Computed values

- TiSn2O6 (P4_2/mnm), chlorine on the oxygen site (site 2 of 2), 1 out of 24: r²SCAN+D3(BJ)-ATM theoretical widest gap near the Fermi level 2.209 eV, theoretical gap between filled and empty levels 0.000 eV
- BaO6Cl2 (Fdd2), selenium on the chlorine site, 1 out of 8: r²SCAN+D3(BJ) theoretical widest gap near the Fermi level 4.597 eV, theoretical gap between filled and empty levels 1.203 eV
- gillardite (H6Cu3NiO6Cl2), neutral missing copper atom, 36-atom host supercell: r²SCAN theoretical widest gap near the Fermi level 0.393 eV, theoretical gap between filled and empty levels 0.393 eV
- Tl5Te2Br (I4/mcm), S substituting for Br, 1 in 4: r²SCAN theoretical widest gap near the Fermi level 0.722 eV, theoretical gap between filled and empty levels 0.000 eV